clean Cu(111) surface, C atom (in CH3; bonded to 3 H, and to 3 Cu of the surface; one of 2 alike) of reacted InMe3 (split into CH3In (on Cu) and 2 × CH3 (on Cu)), 1.14 nm⁻² coverage by r2SCAN+rVV10 (remark: other products may be lower) => d(C–H) 1.10 Å, shortest C–Cu bond length to the surface 2.18 Å, longest adsorbate–surface C–Cu bond 2.24 Å, z − z(top heavy atom of the adsorbate-free surface) 1.7 Å
MoCl on Si-precovered Mo(110) (14.3 Si/nm²), slab cell with a surface area of 1.12 nm² by rev-vdW-DF2 (remark: this method missed its lab check on clean surfaces; the surface itself rearranges) => formation energy relative to Mo(s), HCl(g) and H<sub>2</sub>(g) -1.14 eV, shift in adsorption energy vs. the clean surface (positive if weaker) -0.41 eV
amorphous InGaZnO<sub>4</sub> with a low mass density of 5.53 g cm⁻³, In atom (with a share of the trapped electrons; neighbours O at 2.17, 2.23, 2.29 and 2.30 Å; nearest metal Zn at 3.01 Å; 4.04 Å from the defect) at interstitial H (charge -1; as a hydroxyl; nearest metals Ga at 2.3 Å, Zn at 2.4 Å, Zn at 2.7 Å, Ga at 2.8 Å and In at 2.9 Å) by r2SCAN (remark: not checked against measurements; a learned potential made the glass; metals trap two of the electrons, and in HSE06 such forms are almost never as stable as charge +1; without the cell's charged background, about 0.2 eV higher per unit of positive charge; with the core hole its sign may differ) => initial-state contribution to the In 1s binding energy shift from the average over In atoms in the defect-free film 0.49 eV, initial-state indium 1s core-electron binding energy minus that of the same atom without the defect 0.63 eV
reaction TaHCp2* → TaH(Cp)* + (Cp)* on Si-terminated TaSi2(10-12) by rev-vdW-DF2 (remark: the barrier may be far too high, as the path may not begin at the reactant's lowest pose) => breaking Ta-C bond distance at the TS 2.98 Å, imaginary frequency of the transition state (magnitude, rigid slab) 85 cm⁻¹, net Bader charge of the adsorbate at the transition state -0.63 e, ΔZPE‡ (forward) -0.08 eV
Janus WSSe monolayer (Se-W-S, S facing up) on a single MoSe<sub>2</sub> layer in AbA BcB registry, stacking order: bottom → top, anions: uppercase, in-plane lattices: strained to match by LDA (remark: not checked against measurements) => interlayer distance between facing atomic planes 3.099 Å, potential step ΔV (upper minus lower vacuum) -707.2 mV, ω<sub>shear</sub> (rigid layers) 18.0 cm⁻¹, rigid-layer LBM frequency 28.0 cm⁻¹
Si(100)-(2×1):H with one H per dimer atom, reaction HfCpCl3 → Hf(C5H5)Cl2* + Cl* (opening one of the surface's Si-Si bonds; HfCpCl3 = trichloro(cyclopentadienyl)hafnium), 1.18 nm² supercell, gas pressure 10 Pa by transition-state theory on rev-vdW-DF2//r2SCAN+rVV10 (remark: this method missed its lab check on sticking probabilities; with estimated vibrations) => base-10 logarithm of the unimolecular rate constant from the adsorbed state in s⁻¹ at 250 °C -4.1
aqueous cleavage of the Si-H bond of Si(OSiH3)3-H (a cluster model of silicon's native oxide) by HF with H3O⁺, 3 extra explicit H2O, [preassociated etchant] = 1 M, associative mechanism by ωB97M-V/C-PCM//B3LYP-D4 (remark: this method missed its lab check; the change with temperature is unreliable) => log10(k<sub>Eyring</sub>/s⁻¹) per bond at 80 °C with 1 mol/L pre-associated etchant -4.7
Al on W's site in amorphous W2N, mean over sites by RPBE on r2SCAN geometries (remark: not checked against measurements; a learned potential made the glass; some hops end in hardly any well; some hops don't start from their lowest state; sites were chosen for an easy hop of the host's atom) => vacancy-mediated migration barrier into an adjacent W vacancy 0.86 eV, ΔQ relative to W self-diffusion (ΔE<sub>m</sub> − E<sub>b</sub>, vacancy mechanism, E<sub>b</sub> > 0 for attraction) -0.75 eV
Zn-site-doped ZnO (P63mc, [Ti]/([Ti]+[Zn]) = 6.25%, N_Ti = 2.6×10²¹ cm⁻³), regularly spaced neutral dopants, constrained to the pristine r2SCAN cell, no SO coupling by TASK on r2SCAN geometries (remark: not checked against measurements; dopant states pin the Fermi level, so the carrier count is an estimate) => mean energy of the second-lowest majority-spin Ti d level in the conduction band (above the valence band edge) 5.20 eV, bottom of the second-lowest majority-spin Ti d level in the conduction band (above the valence band edge) 4.67 eV, top of the second-lowest majority-spin Ti d level in the conduction band (above the valence band edge) 5.89 eV, filling of the second-lowest majority-spin Ti d level in the conduction band 0.0 %, share on Ti of the second-lowest majority-spin Ti d level in the conduction band 65 %
Si–O bond-breaking reaction of Si(OH)<sub>3</sub>-OTi(OH)<sub>3</sub> (a molecular model of titanium silicate) with HF and H<sub>3</sub>O⁺ acting together in water, 3 extra explicit H2O, [preassociated etchant] = 1 M, associative mechanism by ωB97M-V/C-PCM//B3LYP-D4 (remark: this method missed its lab check; the change with temperature is unreliable; the metal has fewer neighbors than in many solids, so may react far more easily than its film; the metal may hold too few waters; forms with a further bridge, which can be much lower, were left out) => log10(k<sub>Eyring</sub>/s⁻¹) per bond at 80 °C with 1 mol/L pre-associated etchant 3.4
gas-phase silyl group transfer between MoOCl<sub>4</sub> and SiH<sub>2</sub>Cl<sub>2</sub> producing MoO(SiHCl<sub>2</sub>)Cl<sub>3</sub> and HCl by CCSD(T)//ωB97X-D3(BJ) (ωB97X-V for some structures) (remark: not checked against measurements; its basis overbinds saddles with such heavy atoms, so the barrier is probably too low) => activation enthalpy at 298 K relative to the separated reactants on the singlet surface 126.3 kJ/mol
substitutional Mg on one Si site 4.6 Å below the Si-terminated NiSi<sub>2</sub>(111) surface by r2SCAN+rVV10 on rescaled rev-vdW-DF2 geometries (remark: the same calculation in rev-vdW-DF2 missed its lab check on pure metals) => Mg_Si defect formation energy with chemical potentials from solid Mg and solid Si -0.33 eV
gaseous Cu(OH)(Me-amd)⁻, singlet, rearranged, anion of: (N,N'-dimethylacetamidinato)(hydroxo)copper by ωB97X-D3(BJ) => zero-point energy 3.901 eV
Cl-adsorbed RuAl(110) (θ = 8.0 Cl/nm², initially adsorbate-free surface), removal of one surface atom as RuCl4(g), 1.00 nm² slab cell by RPBE//r2SCAN+rVV10 (remark: not checked against measurements; an upper bound; r2SCAN+rVV10's magnetism here may be an artefact) => E<sub>rem</sub>, lowest value among the sites found, any ligands sourced from the surface 5.16 eV
m-zirconium oxide, Rh atom occupying a Zr lattice site, net magnetization 0 μB (q = -1), 1 μB (q = -2) by HISS (remark: one charge is never the lowest (negative U); this method missed its lab check) => trap level E<sub>t</sub> − E<sub>v</sub> (−1/−2) 4.49 eV, trap depth E<sub>c</sub> − E<sub>t</sub> (−1/−2) 1.64 eV
a stack of α-In2Se3-type In2S3 (fourfold side up), α-In2Se3-type In2S3 (fourfold side up) and α-In2Se3-type In2S3 (fourfold side down) (bottom to top) in AcBbA BaCcB CaAbC stacking, sites lettered from the bottom, anions in capitals by rev-vdW-DF2 (remark: not checked against measurements; rough, as the gap is nearly or fully closed) => VBM relative to the vacuum level above -6.176 eV, conduction-band minimum (CBM) measured from the upper-surface vacuum level -6.223 eV
a-HfO<sub>2</sub> (6.7 OH/nm²), reaction O-H* + HfCl4 → O-HfCl3* + HCl at a full inhibitor layer of pyrrole (bound by pyrrole + OH* → C4H4N* + H2O; 3.3 per nm²), in-plane cell area 1.19 nm² by r2SCAN+rVV10 (remark: not checked against measurements; from a constrained structure, not a true saddle; one patch of a glass that a learned potential made; the true top may be higher) => apparent barrier (transition state vs. separated reactants) 0.09 eV, transition-state energy relative to the adsorbed state 1.03 eV, ΔE<sub>TS</sub> = E<sub>TS</sub>(with inhibitor) − E<sub>TS</sub>(without inhibitor), best site on each surface 1.73 eV
AlAs [F-43m], intrinsic stacking fault on (111), under 3% tensile strain along the plane's normal, counting the work against that constant stress, repeated every 47 Å by r2SCAN (remark: not checked against measurements; a shift away from the gap comes only from the repetition) => calculated BGN -0.012 eV, ΔE<sub>VBM</sub> (E<sub>VBM</sub> minus that of the perfect crystal) 0.020 eV, CBM shift relative to the perfect crystal 0.032 eV
cubic strontium titanium oxide, Sn atom occupying a Sr lattice site, chemical potentials referenced to the elemental phases by HSE06 (remark: not checked against measurements) => defect formation enthalpy with the Fermi energy at midgap 4.30 eV, energetically most favorable charge state, Fermi level halfway between VBM and CBM 2 e, E<sub>f</sub>(q = +2, E<sub>F</sub> = E<sub>VBM</sub>) 0.97 eV, E<sub>f</sub>(q = 0, E<sub>F</sub> = E<sub>VBM</sub>) 5.03 eV
gas-phase reaction In(NHMe)3 → In(NHMe)2 + NHMe by ωB97M(2)//PBE0-D3(BJ) (remark: not checked against measurements) => bond dissociation enthalpy at 298 K 267.1 kJ/mol
gas-phase dissociation SeCl(OMe)⁺ → Se(OMe)⁺ + Cl by ωB97M-V//ωB97X-D3(BJ) (remark: not checked against measurements) => 0 K dissociation energy 2.69 eV
splitting of Si(CH3)2* into co-products SiCH3* and CH3* on the (111) face of nickel by rev-vdW-DF2 (remark: not checked against measurements) => energy of reaction with all species adsorbed separately -0.15 eV
gaseous InCl2(NH3)⁺, singlet, cation of: amminedichloroindium by ωB97X-D3(BJ) => center–ligand internuclear distance R(In–Cl) 2.237 Å, In–N distance 2.236 Å, chlorine–indium–chlorine angle 148 degrees, Cl-In-N bond angle 106 degrees
homogeneous gas reaction RuF5 + H → RuF4 + HF (abstraction by H) by PW6B95-D3(BJ)//ωB97X-D3(BJ) (remark: the same calculation in ωB97M-V missed its lab check on activation energies) => activation enthalpy at 298 K (from separated reactants, quintet path) -35.1 kJ/mol
Sr/Sn co-substituted wurtzite AlN with cation-site fractions of 8.33% Sr and 8.33% Sn, zero pressure, one Al<sub>40</sub>Sr<sub>4</sub>Sn<sub>4</sub>N<sub>48</sub> SQS by r2SCAN+rVV10 (remark: this method missed its lab check) => k<sub>t</sub>^2 5.4 %
Mg/Ta co-substituted wurtzite AlN with cation-site fractions of 16.7% Mg and 8.33% Ta, (0001) film, -3% biaxial strain, one Al<sub>36</sub>Mg<sub>8</sub>Ta<sub>4</sub>N<sub>48</sub> SQS by LDA (remark: not checked against measurements) => longitudinal wave velocity along the c axis at constant electric displacement 9.40 km s⁻¹
amorphous In-Ga-Zn oxide (In:Ga:Zn = 2:2:1), In atom (with a share of the trapped electrons; neighbours O at 2.20, 2.21, 2.24 and 2.25 Å; nearest metal In at 2.85 Å; 3.6 Å from the defect) at interstitial H (charge -1; as a hydroxyl; nearest metals Ga at 2.4 Å, In at 2.6 Å, In at 2.6 Å, In at 2.6 Å and In at 2.9 Å) by r2SCAN ΔSCF (remark: not checked against measurements; a learned potential made the glass; it may ionize in a larger cell; metals trap two of the electrons, and in HSE06 such forms are almost never as stable as charge +1; without the cell's charged background, about 0.2 eV higher per unit of positive charge) => XPS chemical shift ΔE<sub>b</sub> of the In 3d level relative to its mean in the defect-free film -0.54 eV
amorphous phase of Al<sub>2</sub>SiO<sub>5</sub>, one He atom, at the migration bottleneck of one glass model, inside a ring with 2 Al, 3 Si and 5 O members, centred 1.67 Å from the nearest atom before gas insertion, tightest contact 2.08 Å from guest He to host O by transition-state theory on r2SCAN+rVV10 (remark: not checked against measurements; a learned potential made the glass; uncertain by an order of magnitude or more; a real film may be far more permeable) => log10 permeability coefficient (mol m⁻¹ s⁻¹ Pa⁻¹) for that cell at 25 °C, dilute gas -29.8, log10 permeability coefficient (mol m⁻¹ s⁻¹ Pa⁻¹) for that cell at 200 °C, dilute gas -23.7, log10 permeability coefficient (mol m⁻¹ s⁻¹ Pa⁻¹) for that cell at 400 °C, dilute gas -20.7, log10 permeability coefficient (mol m⁻¹ s⁻¹ Pa⁻¹) for that cell at 900 °C, dilute gas -17.6
an antiparallel bilayer of H-MoTe2 in AbA CbC stacking, sites lettered from the bottom, anions in capitals by HSE06-D3(BJ) on r2SCAN+rVV10 geometries (remark: not checked against measurements; sensitive to the layer spacing, which this method didn't relax) => energy measured from that of the AbA BaB registry 68.24 meV per unit cell
product complex of the gas-phase reaction Si(CH3)3(NHSi(CH3)3) + HOSiH2OSiH2OH → Si(CH3)3(OSiH2OSiH2OH) + Si(CH3)3(NH2), singlet; path: proton relay through the neighboring OH; second reactant: a molecular model of a pair of neighbouring silanols; surface modeled: silica by ωB97X-D3(BJ) => silicon–nitrogen distance for the bond that the reaction cleaves 4.07 Å, Mayer bond order for the silicon–nitrogen bond that undergoes cleavage in the reaction 0.00, H-O distance (shorter bond that the reaction breaks) 3.33 Å, H-O Mayer bond order (shorter bond that the reaction breaks) 0.00, H-O distance (longer bond that the reaction breaks) 3.39 Å, H-O Mayer bond order (longer bond that the reaction breaks) 0.00
InLi<sub>2</sub>Pt [F-43m] by TASK (remark: not checked against measurements) => total Fermi surface area, summed over both spins 31.8 Å⁻², average Fermi velocity 10.7 ×10⁵ m/s, density of states at the Fermi level 0.315 states/(eV atom)
an isolated pair of neutral O and As atoms, lowest electronic state found, head-on collision, by centre-of-mass energy by scalar-relativistic ωB97M-V (remark: not checked against measurements) => apsis of the collision at 1000 eV 0.4039 Å, apsis of the collision at 3000 eV 0.2594 Å